First-principles data

GGA-PBEsol predicts that Si substituting for Sb in CaZn2Sb2 (space group P-3m1) (1 out of 12) has a density of electronic states g(E) within roughly 0.4 eV on either side of the Fermi level of 0.112 states/eV per atom.
GGA-PBEsol gives N substituting for C (site 3 of 5) in Ti2Si3C5 (space group R3m) (x_N = 6.67%) an a-axis length of 3.146 angstrom, a c lattice constant of 39.42 angstrom, an average of the 4 shortest interatomic distances from the doping site of 1.938 angstrom and a relative change in volume per atom of -0.615 %.